First-principles data

## Pd2Al3 in P-3m1, off-center O on Pd's site
r2SCAN results
remark: not checked against measurements; a lower pair with a displaced host atom isn't counted
E_f − E_f,min for O sites, Pd-rich limit bounded by zero native defect formation energy: 0.43 eV

## YSi in Cmcm, O-vacancy pair (Oᵢ–V_Y), in a hole beside the vacant site
r2SCAN results
remark: not checked against measurements; probably only metastable against splitting into two defects
E_f − E_f,min for O sites, Y-rich limit bounded by zero native defect formation energy: 5.41 eV
E_f − E_f,min for O sites, Si-rich limit bounded by zero native defect formation energy: 1.02 eV
relative formation energy of O (most stable site = 0) at chemical potentials midway between the two limits: 2.77 eV

## ZrAl₃ in Pm3̄m, O-vacancy pair (Oᵢ–V_Al)
PBEsol results
remark: not checked against measurements; probably only metastable against splitting into two defects
E_f − E_f,min for O sites, Al-rich limit bounded by zero native defect formation energy: 1.38 eV
E_f − E_f,min for O sites, Zr-rich limit bounded by zero native defect formation energy: 0.57 eV
relative formation energy of O (most stable site = 0) at chemical potentials midway between the two limits: 0.79 eV

## Al8Mo3 in C2/m, interstitial O next to a vacancy of Al, vacancy on the 4i Al site whose nearest neighbor is Mo at 2.55 Å, cell with β = 101°
PBEsol results
remark: not checked against measurements
E_f − E_f,min for O sites, Al-rich limit bounded by zero native defect formation energy: 3.29 eV
E_f − E_f,min for O sites, Mo-rich limit bounded by zero native defect formation energy: 1.04 eV
relative formation energy of O (most stable site = 0) at chemical potentials midway between the two limits: 1.62 eV

## VAl₃ in I4/mmm, O-vacancy pair (Oᵢ–Vac_Al), Al(2b) vacancy in the D0₂₂ phase
RPBE results
remark: not checked against measurements; it's magnetic in only some functionals
E_f − E_f,min for O sites, Al-rich limit bounded by zero native defect formation energy: 2.96 eV
E_f − E_f,min for O sites, V-rich limit bounded by zero native defect formation energy: 0.62 eV
relative formation energy of O (most stable site = 0) at chemical potentials midway between the two limits: 1.56 eV

## CaAl₄ in I4/mmm, O-vacancy pair (Oᵢ–V_Ca)
RPBE results
remark: not checked against measurements
E_f − E_f,min for O sites, Al-rich limit bounded by zero native defect formation energy: 0.06 eV
E_f − E_f,min for O sites, Ca-rich limit bounded by zero native defect formation energy: 2.91 eV
relative formation energy of O (most stable site = 0) at chemical potentials midway between the two limits: 1.34 eV